First-principles data

gaseous allyl, name: allyl radical / ωB97X-D3(BJ) / Hirshfeld charge per CH2 group 0.01 e / Hirshfeld charge of the CH group -0.03 e / ρ_spin per CH2 group (Hirshfeld) 0.52 / Hirshfeld spin population of the CH fragment -0.05
non-crystalline Ga2O3, Ga atom (neighbours O at 1.83, 1.86, 1.88 and 1.95 Å; nearest metal Ga at 3.00 Å; 1.92 Å from the defect) at an O vacancy (charge +2; the missing O was bonded to 4 Ga; nearest metals Ga at 1.9 Å, Ga at 2.1 Å, Ga at 2.4 Å, Ga at 2.6 Å and Ga at 3.1 Å) / r2SCAN ΔSCF (remark: not checked against measurements; a learned potential made the glass; without the cell's charged background, about 0.2 eV higher per unit of positive charge) / Ga 2p binding energy relative to the average for gallium in the defect-free film 0.41 eV
alpha-quartz SiO2 (P3221), interstitial P, in the lowest form on its migration path / r2SCAN (remark: a rival form or path lies close; not checked against measurements) / Ω_rel for q = -1 with E_F at the valence-band maximum 41.1 Å3 / ΔV_rel (q = -1, E_F = E_C) 26.2 Å3
Si(100) 2×1 with both atoms of every dimer bearing one Br, etch step Br2(g) → Br (near the surface, with no covalent bond to it) + Br (on its neighbour Si), with none of the surface's bonds parted, where Br isn't free, but shares its unpaired electron with Br, 2.9 Å away (the first reaction of Br2 near the Si-Si back bond of (*Si)2(*SiBr)SiBr), 1.18 nm² slab cell / r2SCAN+rVV10 (remark: this method missed its lab check on barriers; a higher saddle may lie on the way; a lower path may exist; a spin crossing wasn't calculated; a structure isn't fully relaxed; another bond may react more easily; the saddle may be that of another motion) / ΔE‡ relative to the adsorbed state 1.50 eV / E_TS relative to the separated reactants 1.25 eV / barrier height for the reverse reaction 0.04 eV / overall energy barrier (largest energy rise from any state to any later state) 1.50 eV
2H-molybdenum diselenide, B_Mo center, using elemental reference phases for the atomic chemical potentials / r2SCAN+rVV10 with HSE06 band edges (remark: a lower state may be missing; not checked against measurements) / defect formation energy with E_F halfway between the VBM and CBM 4.87 eV / stable charge state q at midgap E_F -1 e
reaction of [Ni(H2O)6]²⁺ with C3H5NO2S²⁻ in water to give [Ni(C3H5NO2S)(H2O)3] and 3 H2O, ligand, in any protonation state: L-cysteinate / PBE0-D3(BJ)/SMD//B3LYP-D4 with 12 explicit outer waters (remark: the same calculation in ωB97M-V/SMD missed its lab check; the method's mean absolute error on like measurements is 2.2 log units) / common logarithm of the equilibrium binding constant at 25 °C 17.5
Mg substituting for Ga together with added H near the amorphous SiO2/amorphous InGaZnO4 interface (structural model 2), depth in a-InGaZnO4 = 3.9 Å, relative to interface 1 / HSE06 (remark: one site in one model; not checked against measurements) / detachment energy of hydrogen as a free atom, with the charge state staying at +1 3.56 eV / detachment energy of hydrogen as a free atom, with the charge state staying at 0 4.81 eV / energy required to remove the H atom to a free atom, with the Fermi level at the VBM of amorphous InGaZnO4 5.13 eV / energy released on binding a free H atom, with the Fermi level at mid-gap of amorphous InGaZnO4 4.41 eV / energy required to remove the H atom to a free atom, with the Fermi level at the CBM of amorphous InGaZnO4 3.24 eV
adatom of H on the S face on free-standing monolayer WSSe (Janus 2H) / rev-vdW-DF2 / most stable charge state for E_F at midgap 1 e
gas-phase reaction Al(Me-amd)(CH3)2 → AlH(CH3)2 + CH3NC(CH3)NCH2, Me-amd: N,N'-dimethylacetamidinate / ωB97M-V//PBE0-D3(BJ) (remark: this method missed its lab check) / Δ_rH(298 K) 315.8 kJ/mol
monoclinic InGaZnO4 (IGZO) (No. 10), (Ga_Zn + Zn_Ga) complex, Ga and Zn ordered in rows, charge +1, spin 1/2, about C1 symmetry, nucleus: Zn with 4 O at 1.93 to 2.05 Å, part of the defect, 2.49 Å from the atom with the most spin / PBEsol on HSE06 geometries / zinc-67 nuclear quadrupole coupling constant (NQCC) 9.24 MHz / spin density integrated over the atom's Voronoi cell 0.031 electrons
reaction Ni(CH2CHCH2)(Cp)* → Ni(CH2CHCH2)* + (Cp)* on Si-terminated NiSi2(111) / rev-vdW-DF2 (remark: this method puts whole depositions too far uphill) / Δ_rE for separately adsorbed species -1.26 eV
gas-phase dissociation SbCl2(OEt) → SbCl2 + OEt / ωB97M-V//ωB97X-D3(BJ) (remark: not checked against measurements; a structure keeps a stray imaginary mode) / BDE(0 K) 3.05 eV